First-principles data

Q: What does r²SCAN give for monoclinic Y6C2PS3 (C2/m, monoclinic)?
A: The electric field gradient V_zz at C is 0.20 ×10²¹ V/m², the asymmetry parameter η of the C EFG tensor is 0.03, the electric field gradient V_zz at P is 0.75 ×10²¹ V/m² and the asymmetry parameter η of the P EFG tensor is 0.08.

Q: What does r²SCAN give for monoclinic La2NiGa2 (C2/m, monoclinic)?
A: The electric field gradient V_zz at Ni is -6.01 ×10²¹ V/m², the asymmetry parameter η of the Ni EFG tensor is 0.59, the absolute value of the nuclear quadrupole coupling constant of nickel is 23.5 MHz and the highest Ni NQR frequency is 12.4 MHz.

Q: What does r²SCAN+rVV10 give for triclinic C23H16S (P-1, triclinic)?
A: The electric field gradient V_zz at S is -18.8 ×10²¹ V/m², the asymmetry parameter η of the S EFG tensor is 0.99, the absolute value of the nuclear quadrupole coupling constant of sulfur is 31.6 MHz and the highest S NQR frequency is 18.2 MHz.

Task: estimate the r²SCAN+U result for trigonal Sr3Mn2GaO9 (P-3m1, trigonal).
Answer: electric field gradient V_zz at Mn -0.08 ×10²¹ V/m², asymmetry parameter η of the Mn EFG tensor 0.00, absolute value of the nuclear quadrupole coupling constant of manganese 0.600 MHz, highest Mn NQR frequency 0.180 MHz, electric field gradient V_zz at Ga -0.06 ×10²¹ V/m² and asymmetry parameter η of the Ga EFG tensor 0.00

Q: What does r²SCAN give for ScPtGe (Pnma)?
A: The electric field gradient V_zz at Sc is 0.32 ×10²¹ V/m², the asymmetry parameter η of the Sc EFG tensor is 0.45, the absolute value of the nuclear quadrupole coupling constant of scandium is 1.69 MHz, the highest Sc NQR frequency is 0.355 MHz, the electric field gradient V_zz at Ge is 7.02 ×10²¹ V/m² and the asymmetry parameter η of the Ge EFG tensor is 0.23.

Q: What does r²SCAN give for tetragonal LaNiRhSi2 (P4/nmm, tetragonal)?
A: The electric field gradient V_zz at La is 1.13 ×10²¹ V/m², the asymmetry parameter η of the La EFG tensor is 0.00, the absolute value of the nuclear quadrupole coupling constant of lanthanum is 5.61 MHz, the highest La NQR frequency is 1.20 MHz, the electric field gradient V_zz at Ni is -1.11 ×10²¹ V/m² and the asymmetry parameter η of the Ni EFG tensor is 0.00.

Q: What does r²SCAN+U give for triclinic Ag2NiTeO6 (P-1, triclinic)?
A: The electric field gradient V_zz at Ni is -6.19 ×10²¹ V/m², the asymmetry parameter η of the Ni EFG tensor is 0.49, the absolute value of the nuclear quadrupole coupling constant of nickel is 24.3 MHz, the highest Ni NQR frequency is 12.6 MHz, the electric field gradient V_zz at Te is 3.50 ×10²¹ V/m² and the asymmetry parameter η of the Te EFG tensor is 0.49.

Task: estimate the r²SCAN result for tetragonal Sr2Pd4Sb3As (P-4m2, tetragonal).
Answer: electric field gradient V_zz at Sr 0.51 ×10²¹ V/m², asymmetry parameter η of the Sr EFG tensor 0.93, absolute value of the nuclear quadrupole coupling constant of strontium 3.76 MHz, highest Sr NQR frequency 0.580 MHz, electric field gradient V_zz at As -12.4 ×10²¹ V/m² and asymmetry parameter η of the As EFG tensor 0.00

Task: estimate the r²SCAN+U result for triclinic CoSn2V3(PO4)6 (P1, triclinic).
Answer: electric field gradient V_zz at Co 9.44 ×10²¹ V/m², asymmetry parameter η of the Co EFG tensor 0.18, absolute value of the nuclear quadrupole coupling constant of cobalt 95.8 MHz and highest Co NQR frequency 20.5 MHz

Q: What does r²SCAN give for tetragonal Zr2PdZn (I4/mmm, tetragonal)?
A: The electric field gradient V_zz at Zr is -1.74 ×10²¹ V/m², the asymmetry parameter η of the Zr EFG tensor is 0.00, the absolute value of the nuclear quadrupole coupling constant of zirconium is 7.42 MHz, the highest Zr NQR frequency is 2.23 MHz, the electric field gradient V_zz at Pd is -1.18 ×10²¹ V/m² and the asymmetry parameter η of the Pd EFG tensor is 0.00.

Task: estimate the r²SCAN result for Pd3CuAg2 (P-3m1).
Answer: electric field gradient V_zz at Cu -1.92 ×10²¹ V/m², asymmetry parameter η of the Cu EFG tensor 0.00, absolute value of the nuclear quadrupole coupling constant of copper 10.2 MHz, highest Cu NQR frequency 5.11 MHz, electric field gradient V_zz at Ag -2.97 ×10²¹ V/m² and asymmetry parameter η of the Ag EFG tensor 0.00

Q: What does r²SCAN+rVV10 give for monoclinic CsRbSiSeS2 (C2/m, monoclinic)?
A: The electric field gradient V_zz at Cs is 5.31 ×10²¹ V/m², the asymmetry parameter η of the Cs EFG tensor is 0.91, the absolute value of the nuclear quadrupole coupling constant of cesium is 0.440 MHz, the highest Cs NQR frequency is 0.086 MHz, the electric field gradient V_zz at Rb is 2.97 ×10²¹ V/m² and the asymmetry parameter η of the Rb EFG tensor is 0.63.